Calculated properties

Calculations on Sn4SeTe3 (P4/mmm) (-4.5% biaxial strain in the (001) plane, other dimensions held) with PET-OMat-S (machine-learned potential) yield an energy relative to the unstrained cell of 52.43 meV/atom and a mean in-plane stress, positive in tension of -6.818 GPa. Calculations on IrCoGeSi (P21) (+1% uniaxial strain along [001]) with DFT (r2SCAN) yield an energy relative to the unstrained cell of 0.300 meV/atom and a uniaxial stress, positive in tension of 0.729 GPa. With rigid-ion Morse (force field), we obtain for the magnesium zinc oxide MgZn6O7 (R3m) (+3% biaxial strain in the (0001) plane) an energy relative to the unstrained cell of 15.80 meV/atom and a mean in-plane stress, positive in tension of 7.005 GPa. Calculations on the hafnium zirconium oxide Hf3ZrO8 (P-42m) (+1.6% biaxial strain in the (001) plane) with CHGNet 0.3.0 (machine-learned potential) yield an energy relative to the unstrained cell of 8.770 meV/atom and a mean in-plane stress, positive in tension of 7.653 GPa. Calculations on the cobalt zirconium silicide Co2ZrSi2 (I4/mmm) (+3% biaxial strain in the (001) plane) with DFT (r2SCAN) (remark: doubtful: it includes the strain energy of another functional's geometry) yield an energy relative to the unstrained cell of 19.41 meV/atom. With PET-OMAD-S (machine-learned potential), we obtain for a two-dimensional structure of niobium disulfide (-3% biaxial strain in its plane) an energy relative to the unstrained cell of 17.99 meV/atom and a mean in-plane stress, positive in tension of -3.338 N/m. Calculations on hcp nickel (P63/mmc) (-1.6% uniaxial strain along [1-100]) with MEAM (force field) yield an energy relative to the unstrained cell of 2.394 meV/atom and a uniaxial stress, positive in tension of -4.399 GPa. With SevenNet-l3i5 (machine-learned potential), we obtain for the lithium cobalt fluoride LiCoF4 (P21/c) (+1% uniaxial strain along [010]) an energy relative to the unstrained cell of 0.101 meV/atom and a uniaxial stress, positive in tension of 0.297 GPa. With DFT (PBE), we obtain for Cl3In4N3 (Cm) (+0.5% biaxial strain in the (001) plane) an energy relative to the unstrained cell of 0.229 meV/atom and a mean in-plane stress, positive in tension of 0.319 GPa. With DFT (LDA), we obtain for a two-dimensional structure of Bi2GeTe4 (+3% biaxial strain in its plane) an energy relative to the unstrained cell of 13.71 meV/atom and a mean in-plane stress, positive in tension of 3.079 N/m. With MACE-MPA-0 (machine-learned potential), we obtain for Ge3SiSn6 (R3m) (-0.8% biaxial strain in the (0001) plane) an energy relative to the unstrained cell of 0.931 meV/atom and a mean in-plane stress, positive in tension of -0.629 GPa. With CHGNet 0.3.0 (machine-learned potential), we obtain for iron antimonate (F222) (+2.4% biaxial strain in the (100) plane) an energy relative to the unstrained cell of 9.080 meV/atom and a mean in-plane stress, positive in tension of 4.571 GPa.